Relaxed structures from a DFT study of the reaction Si-O + H2 → Si-H + H-O of one molecule with one Si-O bond in amorphous SiOₓ with x = 1.5 (modelled as Si44O66)

They can include metastable forms, forms that only their symmetry keeps from distorting, and reference structures, such as a clean host or a free molecule. Many lattices were held, and may come from another functional. Learned potentials proposed many of the starting structures, and made any amorphous part.

A cell of the film with the gas or its products, at a minimum along the reaction's path (2 H, 66 O and 44 Si atoms), relaxed in r2SCAN+rVV10:
112
Lattice="12.1691 0.0529 -0.1121 0.053 12.0625 -0.1557 -0.1116 -0.1557 11.8774" pbc="T T T"
Si 7.665 4.623 -0.07
O 2.247 6.106 0.086
O 0.711 0.715 0.179
O 2.799 11.167 0.317
O 3.116 1.676 0.687
Si 1.842 7.559 0.696
O 5.525 7.345 0.757
O 0.231 7.743 0.777
O 8.691 11 0.826
Si 2.089 0.487 1.034
Si 11.266 6.656 1
O 6.833 0.944 1.227
O 7.674 4.897 1.524
O 12.101 5.377 1.596
Si 7.853 11.95 1.824
O 10.172 7.161 2.08
O 2.45 7.698 2.196
H 4.528 3.522 2.274
H 5.249 3.354 2.363
Si 5.469 7.075 2.374
O 1.825 0.445 2.637
O 6.916 10.94 2.663
O 8.876 0.725 2.842
O 2.4 5.157 2.88
Si 7.275 5.653 2.921
Si 3.283 6.551 3.029
O 8.31 8.694 3.029
Si 0.762 5.149 3.089
O 5.691 8.562 3.07
Si 9.057 7.252 3.276
O 10.847 2.474 3.446
Si 6.967 9.509 3.414
O 0.477 6.51 3.943
Si 9.827 1.313 3.989
O 6.847 4.496 4.021
Si 12.065 3.374 4.088
Si 1.718 0.866 4.222
O 1.236 2.42 4.349
O 10.738 0.105 4.597
O 3.411 6.87 4.618
O 3.175 0.803 4.938
O 5.059 2.66 5.005
O 7.013 9.863 4.986
O 8.838 1.948 5.095
Si 6.016 3.949 5.313
O 0.767 8.794 5.266
Si 0.237 7.248 5.36
Si 10.079 7.198 5.394
O 5.595 0.068 5.513
O 11.56 3.894 5.541
Si -0.026 -0.069 5.556
Si 4.53 1.275 5.683
O 5.113 5.184 5.858
O 9.654 5.704 5.957
Si 4.205 6.534 6.005
Si 6.354 10.848 6.102
O 5.176 7.798 6.339
O 7.066 3.404 6.423
O 9.467 8.376 6.356
Si 0.56 9.972 6.379
O 1.095 6.493 6.511
Si 8.384 2.47 6.555
Si 10.531 4.518 6.626
O 11.913 0.968 6.757
O 9.549 3.378 7.191
O 1.957 10.274 7.167
O 4.347 1.458 7.297
Si 5.14 9.184 7.269
O 11.649 9.493 7.377
O 9.372 10.805 7.411
O 8.159 1.205 7.525
Si 2.404 6.546 7.494
Si 10.043 9.323 7.559
Si 7.97 11.664 7.585
O 11.375 5.112 7.856
O 1.945 1.157 8.207
O 3.092 3.56 8.185
Si 2.98 9.475 8.163
Si 0.342 1.239 8.335
O 2.385 7.959 8.338
Si 3.311 1.976 8.428
O 12.046 2.744 8.72
Si 2.305 4.793 8.979
Si 0.042 4.274 9.125
O 7.744 8.085 9.161
O 12.009 0.251 9.339
Si 6.241 8.705 9.259
Si 9.328 8.273 9.509
O 2.997 10.169 9.643
O 9.96 6.819 9.813
Si 7.368 11.386 9.829
O 3.766 1.734 9.962
O 5.331 7.622 10.052
O 6.321 10.123 10.071
O 11.502 4.729 10.405
O 6.569 0.678 10.475
Si 12.035 11.752 10.694
O 0.609 10.254 10.786
Si 10.29 5.678 10.928
O 9.491 9.183 10.859
Si 3.292 5.237 11.042
O 6.501 5.422 11.032
Si 2.192 9.98 11.041
O 10.502 11.622 11.133
O 9.003 4.731 11.17
Si 5.261 6.468 11.186
Si 9.143 10.747 11.196
Si 4.036 2.197 11.512
O 7.194 2.921 11.591
O 2.39 8.484 11.581
O 3.756 3.792 11.661
Si 6.271 1.606 11.772

A cell of the film after the reaction (2 H, 66 O and 44 Si atoms), relaxed in r2SCAN+rVV10:
112
Lattice="12.1691 0.0529 -0.1121 0.053 12.0625 -0.1557 -0.1116 -0.1557 11.8774" pbc="T T T"
Si 6.412 1.759 -0.07
O 2.138 5.994 -0.096
Si 7.638 4.661 -0.039
O 0.711 0.627 0.181
O 2.822 11.107 0.329
O 3.111 1.632 0.653
Si 1.851 7.394 0.672
O 5.62 7.534 0.673
O 0.263 7.688 0.802
O 8.655 10.956 0.824
Si 2.102 0.43 1.02
Si 11.202 6.697 0.975
O 6.904 0.982 1.272
O 7.645 4.986 1.545
O 11.877 5.358 1.637
Si 8.023 12.058 1.822
O 10.14 7.304 2.024
O 2.509 7.277 2.137
H 4.253 5.189 2.17
Si 5.619 7.473 2.327
O 1.852 0.408 2.628
O 9.176 0.859 2.608
O 2.124 4.791 2.775
Si 7.271 5.83 2.905
Si 3.709 6.413 2.855
O 5.918 8.99 2.861
H 2.434 3.916 3.05
O 7.281 11.231 2.971
Si 0.549 5.139 3.11
O 8.499 8.834 3.217
Si 9.12 7.317 3.304
Si 7.193 9.723 3.52
O 10.863 2.529 3.624
O 0.524 6.557 3.888
Si 9.9 1.276 3.971
O 6.741 4.704 4.016
Si 1.757 0.888 4.195
O 1.319 2.469 4.214
Si 12.104 3.386 4.207
O 3.555 6.299 4.48
O 10.815 0.063 4.564
O 3.218 0.854 4.898
O 8.787 1.726 5.048
O 5.068 2.739 4.998
O 7.044 9.874 5.111
Si 6.063 4.011 5.329
Si 0.296 7.248 5.336
O 0.877 8.777 5.3
Si 10.161 7.145 5.387
O 5.624 0.112 5.495
Si 0.033 -0.073 5.559
Si 4.567 1.327 5.659
O 11.824 3.792 5.744
O 9.835 5.594 5.864
Si 4.225 6.429 5.959
O 5.262 5.176 6.129
O 5.009 7.859 6.129
Si 6.307 10.89 6.151
O 7.174 3.373 6.315
O 9.481 8.245 6.396
Si 0.589 9.961 6.389
Si 8.433 2.381 6.487
O 1.111 6.416 6.463
Si 10.647 4.439 6.655
O 11.946 0.935 6.778
O 9.642 3.26 7.072
Si 5.079 9.156 7.186
O 1.935 10.276 7.25
O 4.363 1.455 7.276
O 11.618 9.491 7.325
Si 2.417 6.489 7.45
O 9.307 10.738 7.355
O 8.18 1.188 7.538
Si 10.02 9.281 7.542
Si 7.954 11.656 7.613
O 11.355 5.058 7.951
O 3.044 3.503 8.126
Si 2.972 9.418 8.181
O 1.973 1.082 8.251
O 2.364 7.902 8.291
Si 0.368 1.185 8.371
Si 3.324 1.941 8.416
O 12.088 2.688 8.789
Si 2.333 4.751 8.959
O 7.725 8.046 9.103
Si 0.062 4.227 9.199
Si 6.216 8.656 9.165
O 12.017 0.171 9.348
Si 9.302 8.223 9.488
O 3.027 10.049 9.686
O 9.94 6.764 9.756
Si 7.37 11.343 9.836
O 3.825 1.734 9.943
O 5.293 7.579 9.957
O 6.288 10.092 9.958
O 6.616 0.639 10.54
O 11.491 4.685 10.465
Si 12.046 11.65 10.697
O 0.638 10.16 10.8
Si 10.268 5.664 10.915
O 9.438 9.081 10.879
Si 3.329 5.191 11.019
O 6.48 5.45 11.046
Si 2.218 9.881 11.084
O 10.511 11.492 11.127
O 8.978 4.734 11.188
Si 5.261 6.523 11.194
Si 9.126 10.655 11.201
Si 4.059 2.165 11.508
O 7.165 2.955 11.627
O 3.796 3.759 11.67
O 2.43 8.403 11.67

A cell of the film with the gas or its products, at a minimum along the reaction's path (2 H, 66 O and 44 Si atoms), relaxed in r2SCAN+rVV10:
112
Lattice="12.0841 -0.2065 0.1246 -0.2069 12.0452 -0.0414 0.1246 -0.0413 11.9298" pbc="T T T"
Si 6.702 8.303 0.138
O 4.639 4.879 0.288
Si 9.628 11.213 0.493
Si 4.174 3.368 0.62
Si 3.257 8.484 0.727
O 10.604 3.874 0.911
O 2.637 3.39 1.125
H 8.074 4.617 1.09
Si 8.822 8.262 1.057
Si 0.747 7.133 1.199
O 9.412 9.774 1.194
O 1.177 5.581 1.28
H 7.548 5.001 1.455
O 9.82 0.333 1.621
O 1.977 8.085 1.65
O 5.149 2.897 1.831
Si 5.255 8.732 1.819
Si 1.717 4.297 2.105
O 11.559 7.197 2.262
Si 10.897 3.31 2.441
O 5.645 10.195 2.431
O 0.441 3.373 2.517
O 8.958 7.609 2.538
O 5.594 7.493 2.828
Si 10.051 1.194 2.963
Si 10.304 7.098 3.299
O 3.62 11.671 3.326
Si 5.636 3.3 3.354
O 5.909 4.933 3.509
Si 5.129 11.132 3.621
O 8.639 1.502 3.69
O 6.321 0.332 3.878
Si 5.281 6.381 3.942
O 10.945 0.294 3.974
Si 2.662 4.939 4.111
Si 10.253 4.933 4.094
O 3.668 6.253 4.09
Si 7.119 1.726 4.211
O 1.123 11.698 4.176
Si 2.811 0.205 4.497
O 2.802 1.816 4.467
O 10.674 8.069 4.538
Si 3.795 3.068 4.811
O 11.584 5.109 5.035
O 5.047 10.215 4.968
Si 11.772 11.746 5.011
O 9.047 4.54 5.154
O 5.908 6.914 5.321
Si 0.92 4.979 5.59
O 11.272 10.359 5.645
Si 10.774 8.85 5.945
O 3.164 11.784 5.922
O 0.11 0.962 6.128
O 0.832 3.502 6.26
O 10.364 2.637 6.425
O 4.108 3.143 6.421
Si 4.379 10.779 6.355
Si 7.21 2.205 6.54
Si 9.059 3.625 6.519
O 1.201 6.073 6.731
O 7.933 10.451 6.807
Si 11.848 2.192 6.888
Si 6.223 7.168 6.874
O 11.846 8.102 6.945
O 7.673 7.863 7.011
Si 8.763 9.065 7.136
O 5.545 11.64 7.094
O 2.402 8.347 7.179
O 7.951 0.962 7.362
Si 1.044 7.508 7.424
Si 5.149 2.833 7.646
O 6.321 5.724 7.574
O 5.052 8.026 7.611
Si 7.078 11.574 7.606
Si 3.771 9.035 7.706
O 9.255 4.506 7.878
O 11.984 2.058 8.485
O 4.467 1.771 8.691
Si 5.824 4.742 8.766
O 0.926 7.177 9.002
O 10.95 10.403 9.135
O 3.551 9.547 9.23
O 7.054 11.338 9.2
Si 9.637 9.372 9.277
Si 8.74 4.722 9.405
O 7.184 4.292 9.578
Si 0.478 1.655 9.746
O 4.796 5.569 9.729
O 8.859 6.311 9.696
O 2.089 1.91 9.877
Si 3.651 1.49 10.065
O 1.259 10.623 10.08
Si 11.917 11.202 10.187
Si 0.029 6.698 10.256
Si 9.995 7.314 10.314
Si 7.88 10.474 10.289
O 3.732 -0.091 10.4
O 9.653 3.863 10.436
Si 2.851 10.48 10.355
O 12.064 4.878 10.678
O 6.807 9.408 10.889
O 11.776 2.288 11.03
Si 11.056 3.723 11.248
O 4.35 2.348 11.261
Si 4.896 6.12 11.251
O 6.354 6.817 11.439
O 8.499 11.472 11.422
O 3.735 7.195 11.621
O 0.638 7.436 11.569
O 11.174 11.122 11.642
O 3.075 9.776 11.786
O 9.831 7.33 11.953

A cell of the film with the gas or its products, at a minimum along the reaction's path (2 H, 66 O and 44 Si atoms), relaxed in r2SCAN+rVV10:
112
Lattice="12.0841 -0.2065 0.1246 -0.2069 12.0452 -0.0414 0.1246 -0.0413 11.9298" pbc="T T T"
O 10.818 4.844 0.247
Si 6.708 8.226 0.177
O 4.482 4.849 0.334
Si 9.484 11.229 0.586
Si 4.146 3.308 0.677
Si 3.238 8.498 0.716
H 10.123 4.53 0.846
Si 0.808 7.006 1.119
Si 8.84 8.295 1.08
O 1.403 5.508 1.174
O 2.643 3.204 1.268
O 9.231 9.85 1.399
O 1.938 8.071 1.592
O 9.696 0.412 1.66
O 5.203 2.899 1.843
H 9.773 3.378 1.822
Si 5.229 8.755 1.823
Si 1.643 4.195 2.078
O 11.641 6.971 2.238
O 0.267 3.36 2.268
O 5.592 10.235 2.422
O 9.04 7.457 2.457
Si 10.798 3.117 2.904
O 5.512 7.539 2.878
Si 9.955 0.993 3.152
Si 10.383 7.017 3.261
O 3.505 11.642 3.316
Si 5.609 3.33 3.384
O 5.853 4.967 3.52
Si 5.031 11.148 3.612
O 6.149 0.396 3.909
O 8.551 1.343 3.865
Si 5.163 6.391 3.944
O 10.752 -0.139 3.988
O 3.545 6.215 4
Si 2.526 4.908 4.116
O 1.041 11.73 4.223
Si 7.032 1.72 4.302
Si 10.296 4.941 4.301
O 10.714 8.127 4.402
Si 2.741 0.22 4.503
O 2.749 1.829 4.457
Si 3.735 3.085 4.819
O 4.983 10.231 4.96
Si 11.68 11.648 5.062
O 8.943 4.575 5.159
O 11.492 5.249 5.376
O 5.727 6.911 5.357
Si 0.89 4.998 5.729
O 11.358 10.277 5.825
Si 10.755 8.774 5.886
O 3.133 11.834 5.923
O 11.941 0.815 6.156
O 0.766 3.481 6.299
O 4.069 3.147 6.428
Si 4.354 10.833 6.35
Si 7.156 2.222 6.62
O 10.265 2.78 6.616
Si 8.938 3.734 6.569
O 11.797 7.936 6.832
O 7.941 10.508 6.763
Si 11.742 2.207 6.931
O 1.336 6.037 6.877
Si 6.126 7.215 6.882
O 7.578 7.927 6.963
O 2.385 8.442 6.969
Si 8.727 9.084 7.067
O 5.544 11.686 7.055
Si 1.084 7.56 7.345
O 7.916 0.998 7.457
O 6.247 5.789 7.613
O 4.981 8.082 7.642
Si 7.062 11.583 7.612
Si 5.099 2.863 7.671
Si 3.702 9.098 7.666
O 9.05 4.825 7.767
O 11.977 1.948 8.495
O 4.429 1.799 8.717
Si 5.777 4.78 8.789
O 1.001 7.524 8.952
Si 9.627 9.421 9.208
O 3.361 9.56 9.18
O 10.898 10.514 9.165
O 6.981 11.247 9.189
Si 8.689 4.845 9.346
O 7.157 4.367 9.593
Si 0.454 1.686 9.817
O 4.756 5.566 9.783
O 2.067 1.908 9.922
O 0.117 5.155 9.86
O 8.868 6.365 9.872
Si 3.627 1.485 10.09
O 9.722 3.828 10.077
Si 0.104 6.788 10.073
O 1.162 10.68 10.211
Si 10.061 7.417 10.291
Si 7.834 10.405 10.282
Si 11.819 11.252 10.302
O 3.491 11.94 10.33
Si 2.764 10.492 10.36
Si 11.173 3.971 10.799
O 6.822 9.266 10.862
O 11.82 2.503 11.003
O 4.338 2.308 11.303
Si 4.847 6.086 11.313
O 0.697 7.281 11.491
O 8.381 11.402 11.46
O 6.33 6.711 11.572
O 3.735 7.221 11.614
O 11.029 11.103 11.728
O 3.065 9.787 11.772
O 9.997 7.684 11.904

A cell of the film after the reaction (2 H, 66 O and 44 Si atoms), relaxed in r2SCAN+rVV10:
112
Lattice="12.0841 -0.2065 0.1246 -0.2069 12.0452 -0.0414 0.1246 -0.0413 11.9298" pbc="T T T"
Si 6.691 8.234 0.179
O 4.471 4.88 0.317
O 10.862 4.792 0.384
H 10.225 5.527 0.421
Si 9.56 11.168 0.608
Si 4.136 3.337 0.659
Si 3.225 8.52 0.684
Si 0.797 7.033 1.135
Si 8.831 8.186 1.065
O 2.631 3.231 1.241
O 1.408 5.545 1.199
O 9.39 9.699 1.273
O 1.929 8.108 1.573
O 9.775 0.254 1.775
O 5.192 2.926 1.824
H 9.745 3.304 1.752
Si 5.207 8.755 1.815
Si 1.622 4.199 2.068
O 0.254 3.354 2.224
O 11.622 7.014 2.246
O 5.585 10.23 2.412
O 9.015 7.415 2.482
Si 10.766 3.104 2.819
O 5.463 7.54 2.872
Si 9.983 0.98 3.212
Si 10.371 7.003 3.291
O 3.481 11.592 3.321
Si 5.604 3.341 3.368
O 5.839 4.977 3.52
Si 5.024 11.146 3.599
O 8.534 1.335 3.835
O 6.113 0.419 3.851
Si 5.136 6.393 3.947
O 3.521 6.203 4.015
Si 2.508 4.887 4.112
O 10.73 -0.091 4.168
Si 7.021 1.718 4.269
Si 10.302 4.898 4.269
O 1.034 11.717 4.264
O 2.761 1.807 4.442
O 10.674 8.114 4.441
Si 2.741 0.199 4.514
Si 3.733 3.075 4.799
O 5.029 10.251 4.962
O 8.949 4.527 5.131
Si 11.704 11.631 5.166
O 5.711 6.93 5.35
O 11.486 5.199 5.37
Si 0.884 4.966 5.733
Si 10.752 8.748 5.93
O 11.391 10.233 5.881
O 3.159 11.83 5.928
O 12.044 0.742 6.319
O 0.771 3.453 6.316
O 4.066 3.152 6.408
Si 4.373 10.819 6.352
O 10.273 2.679 6.526
Si 8.954 3.655 6.518
Si 7.14 2.196 6.59
O 7.954 10.494 6.839
O 1.334 6.006 6.882
Si 6.124 7.208 6.876
O 11.787 7.885 6.86
Si 11.749 2.185 6.963
O 7.576 7.917 6.963
O 2.383 8.418 6.973
Si 8.728 9.062 7.121
O 5.545 11.647 7.114
Si 1.09 7.528 7.355
O 7.905 0.994 7.452
Si 5.095 2.862 7.649
O 6.257 5.772 7.584
O 9.108 4.696 7.75
O 4.98 8.063 7.654
Si 3.705 9.084 7.654
Si 7.068 11.582 7.66
O 11.905 2.05 8.556
O 4.41 1.81 8.697
Si 5.781 4.773 8.768
O 1.021 7.506 8.965
O 3.378 9.583 9.161
O 10.881 10.535 9.175
Si 8.696 4.833 9.305
Si 9.623 9.436 9.273
O 7.017 11.308 9.252
O 7.165 4.363 9.566
O 8.853 6.404 9.675
Si 0.434 1.741 9.843
O 4.76 5.567 9.757
O 2.053 1.945 9.913
O 0.125 5.15 9.888
Si 3.613 1.514 10.076
Si 0.105 6.781 10.075
O 1.171 10.713 10.142
O 9.715 3.921 10.173
Si 10.038 7.378 10.261
Si 7.843 10.437 10.341
Si 2.768 10.52 10.329
Si 11.832 11.289 10.279
O 3.691 -0.074 10.366
Si 11.176 4.003 10.88
O 6.812 9.304 10.893
O 11.82 2.533 11.072
O 4.332 2.343 11.28
Si 4.836 6.105 11.282
O 6.32 6.733 11.534
O 0.642 7.301 11.508
O 8.417 11.392 11.539
O 3.722 7.244 11.577
O 3.045 9.809 11.744
O 11.088 11.133 11.723
O 9.87 7.328 11.911

A cell of the film with the gas or its products, at a minimum along the reaction's path (2 H, 66 O and 44 Si atoms), relaxed in r2SCAN+rVV10:
112
Lattice="12.1691 0.0529 -0.1121 0.053 12.0625 -0.1557 -0.1116 -0.1557 11.8774" pbc="T T T"
Si 7.633 4.619 -0.113
O 2.227 6.084 0.069
O 0.706 0.697 0.171
O 2.796 11.152 0.315
O 3.111 1.661 0.679
O 5.494 7.345 0.713
Si 1.818 7.533 0.688
O 0.207 7.714 0.762
O 8.646 10.938 0.789
Si 2.083 0.473 1.028
Si 11.241 6.629 0.984
O 6.878 0.954 1.227
O 7.614 4.901 1.478
O 12.067 5.348 1.592
Si 7.866 11.917 1.804
O 10.13 7.143 2.044
O 2.409 7.668 2.196
Si 5.43 7.082 2.329
O 1.815 0.438 2.631
O 6.905 10.941 2.656
O 8.94 0.642 2.806
O 2.388 5.119 2.837
H 9.801 4.433 2.922
Si 7.214 5.655 2.876
Si 3.259 6.517 3.005
O 5.658 8.568 3.024
O 8.286 8.685 3.005
Si 0.754 5.095 3.067
Si 9.016 7.233 3.245
O 10.991 2.288 3.433
Si 6.942 9.499 3.388
H 9.633 4.602 3.629
O 6.748 4.479 3.942
O 0.468 6.438 3.947
Si 9.88 1.214 3.969
Si 12.117 3.297 4.083
Si 1.724 0.831 4.225
O 1.321 2.403 4.408
O 10.716 -0.014 4.64
O 3.396 6.805 4.598
O 3.177 0.697 4.941
O 8.891 1.935 5.023
O 4.997 2.629 4.966
O 6.983 9.829 4.964
Si 5.971 3.911 5.259
Si 0.23 7.203 5.349
O 0.783 8.742 5.253
Si 10.066 7.165 5.358
Si 0.036 11.936 5.399
O 5.616 0.061 5.514
O 11.541 3.836 5.505
Si 4.515 1.237 5.672
O 5.098 5.141 5.864
O 9.656 5.666 5.924
Si 4.184 6.488 5.993
Si 6.341 10.815 6.087
O 7.061 3.345 6.318
O 5.144 7.765 6.312
O 9.451 8.339 6.323
Si 0.569 9.918 6.367
Si 8.387 2.429 6.477
O 1.074 6.457 6.518
Si 10.524 4.473 6.594
O 11.939 0.918 6.753
O 9.524 3.345 7.152
Si 5.126 9.149 7.243
O 1.952 10.227 7.173
O 4.33 1.433 7.287
O 11.64 9.44 7.347
O 8.159 1.161 7.439
O 9.365 10.764 7.393
Si 2.389 6.508 7.495
Si 10.032 9.28 7.528
Si 7.967 11.63 7.555
O 11.365 5.058 7.829
O 3.052 3.524 8.153
Si 2.979 9.434 8.169
O 1.949 1.101 8.261
Si 0.342 1.189 8.341
O 2.383 7.918 8.344
Si 3.305 1.951 8.428
O 12.037 2.698 8.706
Si 2.285 4.75 8.978
Si 0.023 4.229 9.109
O 7.735 8.034 9.145
Si 6.24 8.676 9.222
O 11.978 0.211 9.34
Si 9.321 8.235 9.478
O 2.995 10.135 9.645
O 9.967 6.789 9.783
Si 7.369 11.37 9.803
O 3.79 1.765 9.963
O 5.303 7.611 10.01
O 6.329 10.097 10.026
O 11.476 4.682 10.386
O 6.558 0.643 10.482
Si 12.023 11.722 10.699
O 9.49 9.152 10.822
O 0.605 10.229 10.79
Si 10.279 5.651 10.907
Si 3.28 5.206 11.041
O 6.475 5.416 10.98
Si 2.188 9.958 11.044
O 8.979 4.725 11.15
Si 5.233 6.46 11.145
Si 9.135 10.711 11.172
O 10.496 11.586 11.157
Si 4.044 2.194 11.526
O 7.181 2.912 11.544
O 2.38 8.463 11.59
O 3.784 3.791 11.71
Si 6.28 1.589 11.771

A cell of the film after the reaction (2 H, 66 O and 44 Si atoms), relaxed in r2SCAN+rVV10:
112
Lattice="12.1691 0.0529 -0.1121 0.053 12.0625 -0.1557 -0.1116 -0.1557 11.8774" pbc="T T T"
Si 6.48 1.83 -0.05
Si 7.804 4.681 -0.118
O 2.391 6.144 -0.028
O 0.785 0.731 0.201
O 2.928 11.25 0.257
Si 2.029 7.593 0.605
O 0.425 7.796 0.623
O 5.548 7.279 0.737
O 8.439 10.947 0.685
O 3.177 1.731 0.872
Si 11.431 6.776 0.917
Si 2.155 0.496 1.073
O 6.955 1.14 1.351
O 7.864 4.955 1.47
O 0.019 5.424 1.692
Si 7.921 11.996 1.788
O 10.442 7.511 1.964
O 2.606 7.698 2.118
Si 5.631 7.117 2.364
O 9.171 0.599 2.624
O 1.837 0.335 2.663
O 2.528 5.182 2.816
Si 7.612 5.919 2.781
O 6.971 11.13 2.762
Si 0.892 5.161 3.037
Si 3.418 6.572 2.997
O 5.888 8.645 2.957
O 8.535 9.022 2.993
H 6.108 2.834 3.145
Si 9.27 7.556 3.099
O 11.076 2.352 3.347
Si 7.094 9.642 3.394
O 5.802 3.641 3.581
Si 9.956 1.272 3.85
H 7.702 5.135 4.029
O 0.606 6.474 3.955
Si 0.062 3.27 4.128
Si 1.668 0.761 4.243
O 1.406 2.375 4.345
O 3.438 6.937 4.583
O 10.687 0.093 4.705
O 8.838 2.015 4.749
O 7.069 9.865 4.985
O 3.01 0.41 5.093
Si 5.596 3.624 5.199
Si 0.34 7.248 5.344
Si 10.19 7.275 5.274
O 0.89 8.787 5.257
O 11.626 3.833 5.439
O 4.506 2.485 5.541
Si 0.001 11.965 5.456
O 5.513 -0.019 5.637
O 5.07 5.094 5.625
O 9.786 5.744 5.734
Si 4.241 6.468 5.926
Si 4.263 0.952 5.959
O 6.937 3.25 6.033
Si 6.371 10.768 6.142
Si 8.335 2.466 6.218
O 5.275 7.66 6.329
O 9.534 8.376 6.299
Si 10.546 4.51 6.449
Si 0.633 9.942 6.381
O 1.136 6.475 6.533
O 11.961 0.881 6.864
O 9.426 3.44 6.887
O 8.213 1.186 7.19
Si 5.202 9.063 7.234
O 2.017 10.202 7.196
O 11.699 9.468 7.36
O 9.414 10.805 7.353
Si 2.48 6.448 7.471
Si 10.085 9.323 7.512
Si 8.033 11.703 7.5
O 4.056 0.915 7.575
O 11.335 5.028 7.755
Si 3.067 9.383 8.144
O 3.06 3.282 8.23
O 2.505 7.849 8.355
Si 0.164 1.16 8.513
O 1.749 1.005 8.728
Si 3.184 1.723 8.674
O 11.872 2.71 8.741
Si 2.34 4.625 8.921
Si 0.027 4.232 9.035
O 7.802 8.018 9.089
Si 6.333 8.707 9.21
O 11.641 0.25 9.499
Si 9.371 8.262 9.451
O 3.142 10.15 9.586
O 10.056 6.834 9.741
Si 7.513 11.474 9.77
O 6.495 10.171 9.917
O 5.416 7.699 10.087
O 3.797 1.633 10.161
O 11.635 4.814 10.339
O 6.684 0.674 10.592
O 0.756 10.313 10.724
O 9.484 9.137 10.83
Si 12.041 11.715 10.812
Si 10.408 5.727 10.881
Si 3.401 5.192 10.961
O 6.658 5.496 10.978
Si 2.339 10.039 10.992
O 9.146 4.741 11.111
Si 5.359 6.468 11.133
Si 9.193 10.702 11.198
O 10.618 11.415 11.495
O 7.258 2.994 11.552
O 2.584 8.557 11.55
Si 4.101 2.201 11.661
O 3.858 3.805 11.714

A cell of the film with the gas or its products, at a minimum along the reaction's path (2 H, 66 O and 44 Si atoms), relaxed in r2SCAN+rVV10:
112
Lattice="12.0841 -0.2065 0.1246 -0.2069 12.0452 -0.0414 0.1246 -0.0413 11.9298" pbc="T T T"
Si 6.675 8.272 0.126
O 4.511 4.905 0.307
Si 9.509 11.251 0.456
Si 4.139 3.364 0.618
Si 3.238 8.506 0.712
O 10.524 3.91 0.865
Si 8.808 8.286 0.998
O 2.608 3.293 1.139
Si 0.757 7.087 1.124
O 1.221 5.54 1.166
O 9.324 9.818 1.176
O 9.659 0.377 1.577
O 1.952 8.067 1.605
O 5.153 2.938 1.814
Si 5.237 8.743 1.816
Si 1.672 4.257 2.049
O 11.569 7.093 2.2
Si 10.824 3.32 2.384
O 0.367 3.371 2.439
O 8.992 7.601 2.449
O 5.611 10.221 2.405
Si 9.973 1.209 2.921
O 5.583 7.537 2.868
Si 10.315 7.079 3.238
O 3.573 11.694 3.293
Si 5.603 3.33 3.355
O 5.865 4.966 3.545
Si 5.08 11.152 3.596
O 8.6 1.517 3.719
O 10.907 0.294 3.885
O 6.27 0.352 3.866
Si 5.189 6.406 3.942
Si 2.593 4.933 4.046
O 3.573 6.262 3.954
Si 10.213 4.927 4.054
O 1.072 11.702 4.14
Si 7.072 1.74 4.219
O 2.743 1.832 4.437
O 10.716 8.092 4.44
Si 2.756 0.221 4.462
H 8.023 7.277 4.495
Si 3.741 3.083 4.781
H 8.206 6.716 4.945
O 4.981 10.225 4.937
O 11.527 5.091 5.016
Si 11.712 11.761 4.954
O 9.002 4.522 5.107
O 5.665 6.938 5.381
Si 0.878 4.991 5.548
O 11.188 10.385 5.601
Si 10.705 8.859 5.861
O 3.104 11.802 5.888
O 0.05 0.993 6.058
O 0.792 3.532 6.261
Si 4.322 10.803 6.324
O 10.318 2.655 6.422
O 4.047 3.164 6.393
Si 7.155 2.231 6.544
Si 9.012 3.639 6.493
O 1.182 6.136 6.63
O 7.91 10.532 6.728
Si 11.808 2.208 6.861
Si 6.084 7.219 6.905
O 11.743 8.113 6.903
O 7.504 7.98 7.025
O 5.497 11.679 7.029
O 2.292 8.45 7.131
Si 8.68 9.11 7.059
O 7.877 1.008 7.414
Si 0.972 7.548 7.357
Si 5.087 2.863 7.621
O 6.275 5.778 7.593
Si 7.019 11.598 7.569
O 4.91 8.034 7.675
Si 3.668 9.089 7.702
O 9.198 4.555 7.83
O 11.956 2.047 8.453
O 4.41 1.797 8.668
Si 5.773 4.762 8.753
O 0.882 7.171 8.926
O 10.904 10.445 9.108
O 6.949 11.268 9.144
Si 9.595 9.403 9.195
O 3.432 9.603 9.219
Si 8.689 4.748 9.364
O 7.139 4.303 9.547
Si 0.439 1.679 9.732
O 4.749 5.561 9.739
O 8.813 6.335 9.672
O 2.046 1.956 9.878
Si 3.606 1.526 10.053
Si -0.007 6.707 10.191
Si 9.97 7.351 10.23
Si 7.805 10.437 10.234
O 1.177 10.651 10.151
Si 11.846 11.24 10.187
O 3.665 -0.053 10.398
O 9.6 3.871 10.378
Si 2.778 10.522 10.375
O 12.002 4.89 10.621
O 6.766 9.341 10.842
O 11.72 2.313 11.003
O 4.34 2.375 11.237
Si 10.992 3.745 11.205
Si 4.844 6.123 11.255
O 8.385 11.459 11.366
O 6.322 6.766 11.477
O 0.632 7.421 11.503
O 3.72 7.247 11.577
O 11.06 11.186 11.618
O 3.055 9.815 11.797
O 9.847 7.425 11.869
